Calculated properties

We ran HSE06 on Hf on Ga's site in GaAl3P4 in P-43m (an ordered alloy, with the pure elements as reservoirs) (remark: a hybrid suits this metal reservoir poorly; not checked against measurements) and found that its defect formation enthalpy with the Fermi energy at midgap is 0.33 eV, its lowest-formation-energy charge state at midgap is 1 e, its charge-state +1 formation energy (E_F at the VB maximum) is -0.82 eV and its charge-state 0 formation energy (E_F at the VB maximum) is 1.13 eV. We ran HSE06 on a lanthanum-for-zinc substitution (La(Zn)) in Zn4SeS3 in P-43m (ordered structure, atoms exchanged with the bulk elements) (remark: a hybrid suits this metal reservoir poorly; not checked against measurements) and found that its defect formation enthalpy with the Fermi energy at midgap is -1.48 eV, its lowest-formation-energy charge state at midgap is 1 e and its charge-state +1 formation energy (E_F at the VB maximum) is -2.99 eV. We ran rev-vdW-DF2 with HSE06 band edges on a copper-for-hafnium substitution (Cu(Hf)) in HfZrO4 (HZO) in Cmmm (Δμ_i = 0 for all elements, relative to the elemental phases) (remark: not checked against measurements) and found that its defect formation enthalpy with the Fermi energy at midgap is 9.12 eV and its lowest-formation-energy charge state at midgap is -2 e. When a niobium-for-aluminum substitution (Nb(Al)) in Al7BN8 in Cm (ordered alloy, 4b site with 4 N nearest neighbors at an average distance of 1.90 Å, chemical potentials set to those of the pure elements) is calculated with rev-vdW-DF2 with HSE06 band edges (remark: not checked against measurements), the defect formation enthalpy with the Fermi energy at midgap is 2.55 eV and the lowest-formation-energy charge state at midgap is 2 e. We ran HSE06 on a vanadium-for-tantalum substitution in LiNbO3-type lithium tantalate (Δμ_i = 0 for all elements, relative to the elemental phases) (remark: a hybrid suits this metal reservoir poorly; not checked against measurements) and found that its defect formation enthalpy with the Fermi energy at midgap is 2.69 eV, its lowest-formation-energy charge state at midgap is 0.00 e, its charge-state +4 formation energy (E_F at the VB maximum) is -2.27 eV, its charge-state +3 formation energy (E_F at the VB maximum) is -1.22 eV, its charge-state +2 formation energy (E_F at the VB maximum) is 0.04 eV and its charge-state 0 formation energy (E_F at the VB maximum) is 2.69 eV. We ran rev-vdW-DF2 with HSE06 band edges on a copper-for-gallium substitution (Cu(Ga)) in AlGaSb2 in P-4m2 (ordered structure, atoms exchanged with the bulk elements) (remark: not checked against measurements) and found that its defect formation enthalpy with the Fermi energy at midgap is 1.23 eV and its lowest-formation-energy charge state at midgap is -2 e. When a fluorine-for-oxygen substitution (F(O)) in rhombohedral lanthanum aluminate in R-3c (Δμ_i = 0 for all elements, relative to the elemental phases) is calculated with HSE06 (remark: not checked against measurements), the defect formation enthalpy with the Fermi energy at midgap is -0.79 eV, the lowest-formation-energy charge state at midgap is 1 e and the charge-state +1 formation energy (E_F at the VB maximum) is -3.53 eV. We ran rev-vdW-DF2 with HSE06 band edges on Re on Sc's site in cubic Sc2O3 in Ia-3 (on the 8a site with 6 O neighbours at a mean 2.12 Å, with the pure elements as reservoirs) (remark: not checked against measurements) and found that its defect formation enthalpy with the Fermi energy at midgap is 6.81 eV and its lowest-formation-energy charge state at midgap is 1 e. We ran r2SCAN with HSE06 band edges on a tungsten interstitial defect (W(i)) in AlGa3P4 in P-43m (ordered structure, atoms exchanged with the bulk elements) (remark: a lower state may be missing; not checked against measurements) and found that its defect formation enthalpy with the Fermi energy at midgap is 4.72 eV and its lowest-formation-energy charge state at midgap is 0.00 e. We ran rev-vdW-DF2 with HSE06 band edges on erbium incorporated on the germanium sublattice in Ge₄SeS₃ in P1̄ (an ordered alloy, on the 2i site with 3 S neighbours at a mean 2.44 Å, with the pure elements as reservoirs) (remark: the guest's 4f shell is frozen; not checked against measurements) and found that its defect formation enthalpy with the Fermi energy at midgap is -3.12 eV and its lowest-formation-energy charge state at midgap is 1 e. When Er on Si's site in ZrSiO4 in I41/amd (with the pure elements as reservoirs) is calculated with r2SCAN with HSE06 band edges (remark: not converged with the cell's size; the guest's 4f shell is frozen; not checked against measurements), the defect formation enthalpy with the Fermi energy at midgap is 2.95 eV and the lowest-formation-energy charge state at midgap is -1 e. We ran rev-vdW-DF2 with HSE06 band edges on a hydrogen-for-arsenic substitution (H(As)) in Al8SbAs7 in F-43m (ordered alloy, 24g site, 4 Al nearest neighbours at a mean 2.47 Å, elemental reservoirs) (remark: not checked against measurements) and found that its defect formation enthalpy with the Fermi energy at midgap is 2.78 eV and its lowest-formation-energy charge state at midgap is 0.00 e. When a cadmium-for-aluminum substitution (Cd(Al)) in YAG (YAG) in Ia-3d (Wyckoff 16a site with 6 O neighbours, mean distance 1.92 Å, chemical potentials set to the elemental phases) is calculated with r2SCAN with HSE06 band edges (remark: not converged with the cell's size; not checked against measurements), the defect formation enthalpy with the Fermi energy at midgap is 6.39 eV and the lowest-formation-energy charge state at midgap is -1 e. We ran rev-vdW-DF2 with HSE06 band edges on a niobium-for-zinc substitution (Nb(Zn)) in Zn7MgSe8 in F-43m (ordered alloy, 4b site with 4 Se nearest neighbors at an average distance of 2.47 Å, chemical potentials set to those of the pure elements) (remark: not checked against measurements) and found that its defect formation enthalpy with the Fermi energy at midgap is 1.94 eV and its lowest-formation-energy charge state at midgap is 1 e. When an iridium-for-titanium substitution (Ir(Ti)) in cubic strontium titanate in Pm-3m (Δμ_i = 0 for all elements, relative to the elemental phases) is calculated with r2SCAN with HSE06 band edges (remark: not checked against measurements), the defect formation enthalpy with the Fermi energy at midgap is 7.86 eV and the lowest-formation-energy charge state at midgap is 1 e. We ran rev-vdW-DF2 with HSE06 band edges on a ruthenium-for-zinc substitution (Ru(Zn)) in ZnMgO2 in Pmc21 (ordered structure, atoms exchanged with the bulk elements) (remark: not checked against measurements) and found that its defect formation enthalpy with the Fermi energy at midgap is 3.53 eV and its lowest-formation-energy charge state at midgap is 2 e. When a vanadium-for-zinc substitution in sphalerite (zinc sulfide) (Δμ_i = 0 for all elements, relative to the elemental phases) is calculated with r2SCAN with HSE06 band edges (remark: not checked against measurements), the defect formation enthalpy with the Fermi energy at midgap is 0.37 eV and the lowest-formation-energy charge state at midgap is 1 e. When a calcium-for-zinc substitution (Ca(Zn)) in Zn3MgSe4 in P-43m (ordered structure, atoms exchanged with the bulk elements) is calculated with r2SCAN with HSE06 band edges (remark: not converged with the cell's size; not checked against measurements), the defect formation enthalpy with the Fermi energy at midgap is -1.81 eV and the lowest-formation-energy charge state at midgap is 0.00 e. When a sodium interstitial defect (Na(i)) in Al2SbAs in P-4m2 (ordered structure, atoms exchanged with the bulk elements) is calculated with r2SCAN+rVV10 with HSE06 band edges (remark: a lower state may be missing; not checked against measurements), the defect formation enthalpy with the Fermi energy at midgap is 0.04 eV and the lowest-formation-energy charge state at midgap is 1 e. When an iridium-for-cadmium substitution (Ir(Cd)) in wurtzite cadmium sulfide in P63mc (Δμ_i = 0 for all elements, relative to the elemental phases) is calculated with HSE06 (remark: a hybrid suits this metal reservoir poorly; not checked against measurements), the defect formation enthalpy with the Fermi energy at midgap is 3.10 eV, the lowest-formation-energy charge state at midgap is 0.00 e, the charge-state +2 formation energy (E_F at the VB maximum) is 1.71 eV, the charge-state +1 formation energy (E_F at the VB maximum) is 2.12 eV and the charge-state 0 formation energy (E_F at the VB maximum) is 3.10 eV. When interstitial Mg in rhombohedral Bi2Te3 in R-3m (with the pure elements as reservoirs) is calculated with rev-vdW-DF2 with HSE06 band edges (remark: a lower state may be missing; not checked against measurements), the defect formation enthalpy with the Fermi energy at midgap is -0.94 eV and the lowest-formation-energy charge state at midgap is 2 e. We ran HSE06 on a platinum interstitial defect (Pt(i)) in α-germanium telluride in R3m (Δμ_i = 0 for all elements, relative to the elemental phases) (remark: a lower state may be missing; a hybrid suits this metal reservoir poorly; not checked against measurements) and found that its defect formation enthalpy with the Fermi energy at midgap is 0.35 eV and its charge-state 0 formation energy (E_F at the VB maximum) is 0.35 eV. When a zirconium-for-barium substitution (Zr(Ba)) in rhombohedral barium titanate (Δμ_i = 0 for all elements, relative to the elemental phases) is calculated with r2SCAN with HSE06 band edges (remark: not checked against measurements), the defect formation enthalpy with the Fermi energy at midgap is -1.11 eV and the lowest-formation-energy charge state at midgap is 2 e. When a zinc interstitial defect (Zn(i)) in AlInP2 in P-4m2 (Δμ_i = 0 for all elements, relative to the elemental phases) is calculated with rev-vdW-DF2 with HSE06 band edges (remark: a lower state may be missing; not checked against measurements), the defect formation enthalpy with the Fermi energy at midgap is 2.02 eV and the lowest-formation-energy charge state at midgap is 2 e. When a sodium-for-gallium substitution (Na(Ga)) in luzonite-type AlGa3As4 (ordered structure, atoms exchanged with the bulk elements) is calculated with HSE06 (remark: not checked against measurements), the defect formation enthalpy with the Fermi energy at midgap is 2.25 eV, the lowest-formation-energy charge state at midgap is -2 e, the charge-state 0 formation energy (E_F at the VB maximum) is 2.91 eV, the charge-state -1 formation energy (E_F at the VB maximum) is 3.26 eV and the charge-state -2 formation energy (E_F at the VB maximum) is 3.92 eV.